Calculated properties

| crystal | symmetry | case | theory | remark | result |
|---|---|---|---|---|---|
| alpha-quartz silicon(IV) oxide | P3_221 | zirconium incorporated on the silicon sublattice paired with carbon incorporated on the silicon sublattice (Zr_Si–C_Si), charge +1, spin 1/2, about C1 symmetry, nucleus: Si with 4 O at 1.60 to 1.63 Å, 3.4 Å from the atom with the most spin | HSE06 | the isotropic part lacks core polarization | ²⁹Si principal hyperfine coupling constant (smallest in magnitude) 0.54 MHz; ²⁹Si principal hyperfine coupling constant (intermediate in magnitude) 1.99 MHz; largest-magnitude principal value of the ²⁹Si hyperfine tensor 2.13 MHz |
| gaseous Hf(NHMe)(NMe2)3 | - | name: tris(dimethylamido)(methylamido)hafnium | G0W0@ωB97X-D3(BJ)//ωB97X-D3(BJ) | not checked against measurements | electron binding energy of occupied level 13, numbered downward from the highest with degenerate levels taken together 15.4 eV; electron binding energy of occupied level 14, numbered downward from the highest with degenerate levels taken together 15.5 eV; electron binding energy of occupied level 15, numbered downward from the highest with degenerate levels taken together 15.8 eV; electron binding energy of occupied level 16, numbered downward from the highest with degenerate levels taken together 19.6 eV; electron binding energy of occupied level 17, numbered downward from the highest with degenerate levels taken together 21.0 eV; electron binding energy of occupied level 18, numbered downward from the highest with degenerate levels taken together 22.6 eV |
| vanadium disilicide | P6_222 | self-supporting film (orientation (10-11), thickness 1.07 nm), 23 atomic layers, both faces Si-terminated and cut 0.60 Å above the next Si layer, 300 K, current along [11-2-3] | r²SCAN | not checked against measurements; magnetic here, unlike the bulk, perhaps spuriously; functionals differ widely on its moments | ballistic conductance per unit width at E − EF = -0.2 eV 3.36 G₀/nm; ballistic conductance per unit width at E − EF = -0.1 eV 3.74 G₀/nm; ballistic conductance per unit width at E − EF = +0.1 eV 3.04 G₀/nm; ballistic conductance per unit width at E − EF = +0.2 eV 3.42 G₀/nm |
| rutile TiO2 | P42/mnm | Pd on Ti's site, charge -1, spin 1/2, about D2h symmetry | PBEsol on HSE06 geometries | - | spin population summed over all O atoms 0.23 electrons; spin population summed over all Pd atoms 0.49 electrons; spin population summed over all Ti atoms 0.28 electrons |
| non-crystalline In–Ga–Zn oxide with [In]:[Ga]:[Zn] = 2:1:2 | - | O atom (neighbours Ga at 1.85 Å (which has 4 O), Zn at 2.04 Å (4 O), In at 2.07 Å (5 O); 1.38 Å from the defect) at an O vacancy (charge +2; the missing O was bonded to 2 In and 1 Ga; nearest metals Ga at 2.0 Å, In at 2.4 Å, In at 2.4 Å, Zn at 3.1 Å and Ga at 3.3 Å), 1 eV broadening, energy scale calibrated to ZnO's measured peak | r²SCAN with a full core hole | not checked against measurements; a learned potential made the glass | σ_peak (O K-edge absorption, 1st of 3 peaks) 0.91 Mb; cross section at the 2nd of 3 maxima in the O K-edge NEXAFS 0.85 Mb; O K-edge XAS peak height (absolute cross section, 3rd of 3 peaks) 0.58 Mb |
| monoclinic hafnium(IV) oxide | - | arsenic in an interstitial position (As_i), charge +3, no free-carrier scattering, averaged over directions | r²SCAN + T-matrix and Boltzmann transport | this method missed its lab check on dopants that give free carriers; the defect's scattering is probably a little low; the host's anharmonic force constants fit less well than usual | defect concentration nd that lowers κL by 10% at room temperature 2.5e+19 cm^-3; defect concentration nd that lowers κL by 50% at room temperature 4e+20 cm^-3 |
| reaction Ti(CH3NCH2)(N(CH3)2)2(Cp)* → Ti(N(CH3)2)2(Cp)* + CH3NCH2* on Si/Ti-terminated C54-TiSi2(131) (axes a < b < c) | - | - | harmonic transition-state theory on RPBE//rev-vdW-DF2 | a bond is so stretched that an adsorbate may be little more than its pieces; the barrier may be too low, as DFT didn't follow the whole path; an earlier saddle may be higher | log10 of the forward rate coefficient in s⁻¹ at 200 °C 8.6; log10 of the forward rate coefficient in s⁻¹ at 300 °C 9.2; log10 of the forward rate coefficient in s⁻¹ at 400 °C 9.7 |
| near-interface O vacancy complexed with 2 H atoms for HfO2/SiO2 on Si0.75Ge0.25(001) strained to Si | - | 1.3 Å into the amorphous SiO2 from interface 1, the upper (001) face of Si0.75Ge0.25 against SiO2 | HISS | one site in one model; one charge is only metastable; the passivant doesn't stay bonded at the defect; its depth differs with its charge; the same calculation in HSE06 missed its lab check | (+2/+1) charge transition level above the VBM of Si0.75Ge0.25 1.41 eV; (+1/0) charge transition level above the VBM of Si0.75Ge0.25 -3.63 eV |
| additional iridium atom in the amorphous HfAl2O5 matrix | - | charge -1, mean over cells' lowest sites | r²SCAN | this method missed its lab check; a learned potential made the glass | first-neighbour distance of the Ir atom 2.00 angstrom |
| Si–N bond cleavage in the silicon nitride cluster model Si(NH2)F2-N(SiH3)2 by HF with H3PO4 in aqueous solution | - | 3 further explicit waters, etchant at 1 mol/L, its parts already together, associative path | r²SCAN-D4/SMD//B3LYP-D4 | this method missed its lab check | relative Gibbs energy of the pre-reactive complex (25 °C, separated reactants as zero) 18.4 kJ mol⁻¹; ΔG(INT1, adduct) at 25 °C relative to separated reactants -32.0 kJ mol⁻¹; ΔG of TS2 vs. separated reactants (Si–O formation, 25 °C) -13.0 kJ mol⁻¹; ΔG(separated reactants → adduct IM3) at 25 °C -73.9 kJ mol⁻¹; G_rel of the 4th TS (Si–N bond-breaking step, 25 °C, separated reactants as reference) -46.7 kJ mol⁻¹; Gibbs free energy of the product complex relative to the separated reactants at 25 °C -77.8 kJ mol⁻¹ |
| c-diindium trioxide | - | gadolinium incorporated on the indium sublattice (Gd_In), C2-symmetric In site, neutral, 1e20 defects/cm³ | HSE06 (partly with r²SCAN force constants) + T-matrix and Boltzmann transport | the same calculation in r2SCAN missed its lab check | κL (300 K, defect mass perturbation only) 12.5 W/mK; phonon thermal conductivity at room temperature with defect-induced force-constant changes but no mass difference 12.6 W/mK |
| a single Ir adatom on monolayer WS2 under 3% of biaxial tension | - | - | rev-vdW-DF2 | the same calculation in r2SCAN+rVV10 missed its lab check on barriers | surface migration energy by the hopping mechanism, easiest direction 1.216 eV |
| aqueous equilibrium [Cu(NO3)2(H2O)2]⁻ + NO3⁻ ⇌ [Cu(NO3)3]²⁻ + 2 H2O | - | ligand, in any protonation state: nitrate | r²SCAN-D4/SMD//B3LYP-D4 with no outer waters | the same calculation in ωB97M-V/SMD missed its lab check; the method's mean absolute error on like measurements is 10.1 log units | log10 of the stability constant at 25 °C 1.0 |
| Al substituting for W at the coincidence interface of tetragonal WSi2(110) with Ti-terminated TiN(111) | - | substituting for W 3.4 Å from the interface plane, one solute atom per 0.71 nm², matched at 4:9 surface cells, rotated by 0.2°, TiN strained by 1.2% and 0.4% | r²SCAN | not checked against measurements; an idealized interface, with no sites tried inside the TiN | energy change on moving the solute from a substitutional site in bulk WSi2 to the segregation site -0.58 eV |
| ordered Ga0.75Al0.25P | P-43m | nickel incorporated on the aluminum sublattice (Ni_Al), an ordered alloy, in the growth that favours it most, with chemical potentials relative to the elements of -0.66 eV for Ni and -1.19 eV for Al | r²SCAN with HSE06 band edges | an unsure finite-size correction; not checked against measurements | energy of formation for net charge -3 with the electron chemical potential at the VBM 6.52 eV |
| amorphous Ga2O3 | - | Ga atom (bonded to 4 O; 3.91 Å from the defect) at an O vacancy holding one H (charge -1; as H on metal; the missing O was bonded to 3 Ga; nearest metals Ga at 1.7 Å, Ga at 1.7 Å, Ga at 2.0 Å, Ga at 3.3 Å and Ga at 3.3 Å) | r²SCAN | not checked against measurements; a learned potential made the glass; metals trap two of the electrons; without the cell's charged background, about 0.2 eV higher per unit of positive charge; with the core hole its sign may differ | Ga 1s binding energy shift in the initial-state approximation, relative to the Ga mean in the pristine film -0.07 eV; initial-state contribution to the Ga 1s binding energy shift, referenced to the same atom with no defect present -0.15 eV |
| bare AlN(10-10) facet | - | reaction SiH3(NiPr2) → SiH3* + NiPr2* (dissociative adsorption), 0.93 nm² cell | r²SCAN+rVV10 | not checked against measurements | energy of adsorption before reaction, with negative values for bound states -1.64 eV; reaction energy ΔE, separated reactants → product -2.25 eV; reaction energy at the most stable site found, from separated reactants to product -3.14 eV |
| magnesium monoxide | Fm-3m | chromium in an interstitial position (Cr_i), in the lowest form on its migration path | HSE06 | not checked against measurements | relaxation volume in charge state +1 with the Fermi level at the valence band maximum 28.0 Å^3; charge-state +1 relaxation volume, Fermi level pinned to the conduction band edge 38.3 Å^3 |
| molybdenum monophosphide | P-6m2 | vacancy-mediated hafnium diffusion, on Mo's site, paired with a vacancy of Mo | r²SCAN | a structure wasn't relaxed in its final electronic state | QTAIM (Bader) net atomic charge of Hf at the saddle point 1.66 e; Hf magnetic moment at the saddle point 0.02 Bohr magnetons; V_rel (saddle point) 10.6 Å^3; nearest hafnium-phosphorus distance at the transition state 2.51 angstrom; nearest hafnium-molybdenum distance at the transition state 3.19 angstrom |
| α-aluminum(III) oxide | - | gallium incorporated on the aluminum sublattice paired with chlorine incorporated on the oxygen sublattice (Ga_Al–Cl_O), charge 0, spin 1/2, about C1 symmetry, nucleus: O with 3 Al at 1.83 to 1.93 Å and 1 Ga at 1.98 Å, 1.98 Å from the atom with the most spin | DD-PBE0 on HSE06 geometries | this charge is never the stable one; the sign means little, as η is near 1 | CQ(¹⁷O) 1.62 MHz |
| ferroelectric o-phase (Pca21) Hf0.5Zr0.5O2 (111) layer between two grounded Ru (0001) contacts | - | 6 cation planes thick, ordered alloy, hcp Ru strained to fit the film, abrupt single-domain model, polarization counted from cubic fluorite, with Sc in place of all the outermost cations and 1/2 O removed for each outermost cation at its top interface, polarized toward the top interface | TASK on r²SCAN+rVV10 geometries | not checked against measurements | top-interface n-type SBH change from its stoichiometric value 0.10 eV |
| SnO2 with an amorphous structure | - | reaction Sn-O + H2O → Sn-OH + H-O of one molecule with one Sn-O bond, at one 2.22 Å bond picked as typical, with the attacked Sn bonded to 7 O, and the leaving O to 3 Sn at angles of 113° and 139° to the bond | PBE0-D3(BJ) on r²SCAN+rVV10 geometries | barely checked against measurements; a learned potential made the glass; probably about 0.2 eV too low, to judge by coupled cluster on molecules; the search is unsure in glasses with a metal; the attacked bond doesn't fully break | E(TS) − E(free molecule) − E(empty glass) 2.08 eV |
| interstitial O defect in the near-interface region of a SiO2/4H-SiC(11-20) stack | - | 0.4 Å into the amorphous SiO2 from interface 2, bonded to 1 C + 2 Si at charge 0, bonded to 2 Si at charge -2 | HSE06 | one site in one model; its rebonding leaves an atom further out short of a bond; its depth differs with its charge; this method missed its lab check | spacing of the (q/q−1) and (q+1/q) charge transition levels, U_eff = ε(q/q−1) − ε(q+1/q), at q = -1 0.14 eV |
| TiAlN2 | I41/amd | interstitial I, I takes a site of N and pushes that atom out, under 1 bar of I2, if no compound forms | RPBE on rescaled r²SCAN geometries | not checked against measurements; the small cell strains the interstitial, raising its energy | log10 of the iodine solubility (atoms per host atom) at 100 °C -188.5; log10 of the iodine solubility (atoms per host atom) at 400 °C -106.8; log10 of the iodine solubility (atoms per host atom) at 800 °C -68.8 |